Simulation summary

Compound, System, Functional, Remark, In 1s XPS binding energy shift (initial-state approximation) referenced to the mean of all In sites in the defect-free film [eV], Initial-state In 1s core-level binding energy shift relative to the same atom in the defect-free structure [eV]
amorphous In-Zn mixed oxide with a molar In-to-Zn ratio of 2:1, "In atom (bonded to 6 O; 3.99 Å from the defect) at an O vacancy (charge 0; the missing O was bonded to 1 In and 3 Zn; nearest metals Zn at 1.9 Å, In at 2.2 Å, Zn at 2.3 Å, Zn at 2.3 Å and In at 3.3 Å)", r2SCAN meta-GGA, not checked against measurements; a learned potential made the glass; includes a lasting rearrangement of the glass; with the core hole its sign may differ, 0.07, 0.06
amorphous In-Zn mixed oxide with a molar In-to-Zn ratio of 1:2, "In atom (bonded to 6 O; 3.42 Å from the defect) at interstitial H (charge +1; as a hydroxyl; nearest metals Zn at 2.3 Å, In at 2.5 Å, In at 2.6 Å, In at 2.8 Å and In at 2.9 Å)", r2SCAN meta-GGA, "not checked against measurements; a learned potential made the glass; without the cell's charged background, about 0.2 eV higher per unit of positive charge; with the core hole its sign may differ", -0.12, 0.07
amorphous 3:2:1 indium-gallium-zinc oxide, "In atom (bonded to 5 O; 3.66 Å from the defect) at an O vacancy with one H 3.5 Å away (charge -1; as H on metal; the missing O was bonded to 1 Ga and 3 Zn; the metals nearest to the vacant site are Zn at 1.5 Å, Ga at 1.7 Å, Zn at 2.0 Å, In at 3.3 Å and Ga at 3.5 Å)", r2SCAN meta-GGA, "not checked against measurements; a learned potential made the glass; metals trap two of the electrons, and in HSE06 such forms are almost never as stable as charge +1; without the cell's charged background, about 0.2 eV higher per unit of positive charge; with the core hole its sign may differ", -0.29, 0.11
amorphous 5:1:6 indium-gallium-zinc oxide, "In atom (neighbours O at 2.09, 2.11, 2.25 and 2.26 Å; H at 1.82 Å; nearest metal Zn at 2.86 Å; 1.82 Å from the defect) at an O vacancy with one H 2.4 Å away (charge -1; as H on metal; the missing O was bonded to 1 In and 2 Zn; the metals nearest to the vacant site are Zn at 1.5 Å, Zn at 1.6 Å, In at 2.4 Å, Zn at 2.8 Å and Zn at 2.9 Å)", r2SCAN meta-GGA, "not checked against measurements; a learned potential made the glass; it may ionize in a larger cell; metals trap two of the electrons, and in HSE06 such forms are almost never as stable as charge +1; without the cell's charged background, about 0.2 eV higher per unit of positive charge; with the core hole its sign may differ", 0.41, 0.52
amorphous 3:1:1 indium-gallium-zinc oxide, "In atom (bonded to 5 O; to 6 O without the defect; 2.91 Å from the defect) at interstitial H (charge -1; as a hydroxyl; nearest metals Zn at 2.5 Å, Ga at 2.7 Å, In at 2.7 Å, Zn at 2.7 Å and In at 2.9 Å)", r2SCAN meta-GGA, "not checked against measurements; a learned potential made the glass; it may ionize in a larger cell; metals trap two of the electrons, and in HSE06 such forms are almost never as stable as charge +1; without the cell's charged background, about 0.2 eV higher per unit of positive charge; with the core hole its sign may differ", -0.27, 0.18
amorphous In-Zn mixed oxide with a molar In-to-Zn ratio of 5:1, "In atom (bonded to 6 O; 3.32 Å from the defect) at interstitial H (charge +1; as a hydroxyl; nearest metals In at 2.6 Å, In at 2.6 Å, In at 2.6 Å, In at 2.8 Å and Zn at 2.8 Å)", r2SCAN meta-GGA, "not checked against measurements; a learned potential made the glass; includes a lasting rearrangement of the glass; without the cell's charged background, about 0.2 eV higher per unit of positive charge; with the core hole its sign may differ", 0.38, -0.19
amorphous In-Ga mixed oxide with a molar In-to-Ga ratio of 1:5, "In atom (bonded to 5 O; 3.88 Å from the defect) at an O vacancy holding two H (charge 0; as two H on metals; the missing O was bonded to 3 Ga; nearest metals Ga at 2.0 Å, Ga at 2.1 Å, Ga at 2.5 Å, Ga at 3.4 Å and In at 3.5 Å)", r2SCAN meta-GGA, not checked against measurements; a learned potential made the glass; with the core hole its sign may differ, 0.02, -0.15
amorphous In-Ga mixed oxide with a molar In-to-Ga ratio of 2:1, "In atom (bonded to 5 O; 2.77 Å from the defect) at interstitial H (charge +1; as a hydroxyl; nearest metals Ga at 2.6 Å, In at 2.7 Å, In at 2.8 Å, In at 2.8 Å and Ga at 3.1 Å)", r2SCAN meta-GGA, "not checked against measurements; a learned potential made the glass; without the cell's charged background, about 0.2 eV higher per unit of positive charge; with the core hole its sign may differ", -0.15, 0.16
amorphous In-Ga-Zn oxide (In:Ga:Zn = 2:3:1), "In atom (with a share of the trapped electrons; neighbours O at 2.11, 2.12 and 2.12 Å; nearest metal In at 2.70 Å; 3.25 Å from the defect) at interstitial H (charge -1; as a hydroxyl; nearest metals Ga at 2.4 Å, Ga at 2.5 Å, In at 2.6 Å, Ga at 2.8 Å and In at 3.2 Å)", r2SCAN meta-GGA, "not checked against measurements; a learned potential made the glass; the structure isn't a minimum in HSE06; metals trap two of the electrons, and in HSE06 such forms are almost never as stable as charge +1; without the cell's charged background, about 0.2 eV higher per unit of positive charge; with the core hole its sign may differ", 0.28, -0.14
amorphous 10:1:1 indium-gallium-zinc oxide, "In atom (with a share of the trapped electrons; neighbours O at 2.14, 2.20, 2.22 and 2.35 Å; nearest metal In at 2.92 Å; 1.78 Å from the defect) at an O vacancy with one H 2.1 Å away (charge -1; as H on metal; the missing O was bonded to 3 In and 1 Zn; the metals nearest to the vacant site are In at 1.6 Å, In at 1.8 Å, Zn at 2.4 Å, In at 2.8 Å and In at 3.5 Å)", r2SCAN meta-GGA, "not checked against measurements; a learned potential made the glass; it may ionize in a larger cell; metals trap two of the electrons, and in HSE06 such forms are almost never as stable as charge +1; without the cell's charged background, about 0.2 eV higher per unit of positive charge; with the core hole its sign may differ", 0.31, 0.39
amorphous 2:1:2 indium-gallium-zinc oxide, "In atom (bonded to 5 O; to 6 O without the defect; 3.08 Å from the defect) at interstitial H (charge -1; as H on metal; nearest metals Zn at 1.6 Å, Ga at 1.8 Å, In at 2.8 Å, In at 3.1 Å and In at 3.3 Å)", r2SCAN meta-GGA, "not checked against measurements; a learned potential made the glass; usually not the lowest form at this charge; without the cell's charged background, about 0.2 eV higher per unit of positive charge; with the core hole its sign may differ", -0.23, 0.04